| crystal | space group | case | theory | remark | result | experiment |
|---|---|---|---|---|---|---|
| trigonal Au5Ag3Sn8 | P-3m1 | - | PET-OMat-S (machine-learned potential) | without LO-TO splitting | top zone-centre optical mode 167 1/cm | - |
| orthorhombic La4Ni13C4 | Cmmm | - | PBE | - | a-axis lattice constant 11.99 Å; b-axis length 12.13 Å; lattice constant c 3.978 Å | - |
| cubic V3Pb | Pm-3n | with the lattice vectors of V3Ge | PBE | - | electronic DOS in a window of about ±0.2 eV centered on the Fermi energy 1.216 states/eV per atom | - |
| orthorhombic In5Ga3 | Pmmm | +6.75% shear deformation between [001] and [010] | PBEsol | doubtful | electronic DOS in a window of about ±0.2 eV centered on the Fermi energy 0.402 states/eV per atom; strain energy 1.010 meV/atom | - |
| MoW3S8 | Imm2 | - | LDA | - | volume 16.9 A^3/atom | - |
| monoclinic NaLiTaNbO6 | C2 | -1.5% strain along [001], no Poisson relaxation | HSE06@PBE | - | theoretical minimum vertical band gap 5.933 eV | - |
| monoclinic TaSiC2 | Pm | -1.5% uniaxial strain parallel to [001] | CHGNet 0.3.0 (machine-learned potential) | - | volume 12.1 A^3/atom | - |
| hexagonal Sc2O2S (scandium oxysulfide) | P63/mmc | - | rSCAN | - | reciprocal of the direction-averaged inverse hole effective mass 0.899 m_0 | - |
| SbScSe2Te | - | sheet | r²SCAN | - | theoretical band gap 0.86 eV | - |
| orthorhombic RbCaBr2I | Pmma | +2.4% strain along [001], no Poisson relaxation | PBE | doubtful | reciprocal of the direction-averaged inverse hole effective mass 1.084 m_0 | - |
| monoclinic ZrHf5N6 | C2/m | - | SevenNet-0 (machine-learned potential) | - | formation energy per atom -1.78 eV atom⁻¹ | - |
| high tridymite (silica) | - | -1.6% (10-10) biaxial strain | GLLB-SC | - | average electron effective mass 0.63 m_0 | SiO2 (amorphous): electron mass = 0.5 m_e (film, tunnelling effective mass, thermally grown thin oxide, Fowler-Nordheim tunnelling) |
| bromellite (beryllium oxide) | - | +3% uniaxial strain parallel to [11-20] | HSE06@PBE | - | theoretical band gap 9.26 eV | unstrained BeO (P63mc): band gap = 10.6 eV |
| cubic potassium hexabromostannate | - | - | r²SCAN | - | average electron effective mass 0.34 m_0 | - |
| monoclinic ZrMoO4 | P21 | +4.5% uniaxial strain parallel to [001] | PBEsol | - | volume 11.0 A^3/atom | - |
| WS2 (tungsten disulfide) | - | 2D form, both in-plane lattice constants changed by +3% | HSE06 | - | theoretical band gap 1.80 eV | - |
| orthorhombic BaMgTi2O6 | Pmm2 | - | PBE | - | ε(0) 16.3 | - |
| tetragonal Pb2GaNbO6 | P4/mmm | - | PBEsol | - | formation energy per atom -1.92 eV atom⁻¹ | - |
| rhombohedral Y3FeIr5 | R-3 | - | PBE | - | volume 18.3 A^3/atom | - |
| trigonal Hf3MoS8 | P-3m1 | - | HSE06 | - | theoretical band gap 0.00 eV | - |
| rock-salt InN | Fm-3m | - | SCAN | - | Voigt–Reuss–Hill shear modulus 112.2 GPa; VRH Young's modulus 282.9 GPa; elastic stiffness constant C11 309.1 GPa; elastic stiffness constant C12 141.1 GPa; elastic stiffness constant C44 136.2 GPa | - |
| hexagonal NiFe9 | P-6m2 | - | EAM (force field) | - | volume 11.8 A^3/atom | - |
| rhombohedral GaBPSb | R3m | - | PBEsol | - | mass per unit volume 5.425 g cm⁻³; nearest-neighbor distance averaged over all atoms 2.184 Å; a-axis lattice constant 3.167 Å; lattice constant c 24.65 Å; ⟨d_NN⟩ (B site, 4-fold coordination) 2.032 Å | - |
| tetragonal Sc3GaAlN5 | I4mm | - | mBJ | - | average electron effective mass 0.38 m_0 | - |
| monoclinic SnGeSi2O8 | C2 | - | HSE06@PBE | - | theoretical band gap 5.28 eV | - |
| rhombohedral Sc3InAlN5 | R3m | +1.2% (0001) biaxial strain | PET-OMat-S (machine-learned potential) | - | volume 11.4 A^3/atom | - |
| orthorhombic NbW2MoS8 | Pmm2 | biaxially strained by +3% in the (010) plane, cell otherwise fixed | PBE+D3(BJ) | - | electronic DOS in a window of about ±0.4 eV centered on the Fermi energy 0.230 states/eV per atom; strain energy 25.16 meV/atom; ⟨σ_∥⟩ (tension positive) 7.473 GPa | - |
| trigonal Ti4ZrSe10 | P-3m1 | with the lattice vectors of Hf4ZrSe10 | PBE+D3(BJ) | doubtful | electronic DOS in a window of about ±0.4 eV centered on the Fermi energy 0.315 states/eV per atom | - |
| monoclinic InFeF4 | C2/c | - | PBE+U | - | formation energy per atom -2.45 eV atom⁻¹ | - |
| Al4P2AsSb | Cm | on the lattice of Ga4P2AsSb | PET-MAD-S 1.6 (machine-learned potential) | - | Voigt–Reuss–Hill shear modulus 38.23 GPa; VRH Young's modulus 97.09 GPa; Hill-averaged Poisson ratio 0.270; polycrystalline longitudinal elastic wave velocity v_l 6.040 km/s; polycrystalline shear wave velocity 3.392 km/s; Debye temperature from elastic constants 395.7 K | - |
| GaS | - | sheet, +4.5% biaxial strain in its plane | PBE0@PBE | - | ionization energy 6.92 eV | - |
| LaNdO3 | P3m1 | - | SevenNet-0+D3(BJ) (machine-learned potential) | - | volume 15.8 A^3/atom | - |